Calculated properties

gaseous S(OH)(OEt)⁺, doublet, cation of: ethoxo(hydroxo)sulfur by ωB97X-D3(BJ) -> shortest S–O bond length (central atom to ligand) 1.517 angstrom, maximum S–O distance (central atom to ligand) 1.578 angstrom, oxygen–sulfur–oxygen angle 103 °
gaseous SO(OH)⁻, singlet, anion of: hydroxooxosulfur by ωB97X-D3(BJ) -> shortest S–O bond length (central atom to ligand) 1.537 angstrom, maximum S–O distance (central atom to ligand) 1.736 angstrom, oxygen–sulfur–oxygen angle 107 °